At the DFT-PBEsol level, Li₂NaH₃ (space group P3̄m1) (ε = +2% along [112̄0], all other strain components zero) shows a ⟨dNN⟩ of 2.108 angstrom, a minimum first-shell distance around Li of 2.071 angstrom and a longest Li–neighbour distance in the first coordination sphere of 2.105 angstrom.